Compound & Space group & System & Method & Remark & Result \\
\hline
BN & F4̄3m, No. 216 & (Si_B + V_N) complex, charge -2 & DFT (r2SCAN) & such values missed their lab check, which had only other elements & ΔEB(B 1s) relative to the perfect crystal (initial state, mean of 3 atoms 1.9 Å from the defect centre) -3.30 eV; ΔEB(B 1s) relative to the perfect crystal (initial state, mean of 6 atoms 2.7 Å from the defect centre) -1.42 eV \\
cubic BAs & F4̄3m, No. 216 & point defect Si_As, charge -1 & DFT (r2SCAN) & such values missed their lab check, which had only other elements & ΔEB(B 1s) relative to the perfect crystal (initial state, mean of 4 atoms 2.0 Å from the defect centre) -1.18 eV \\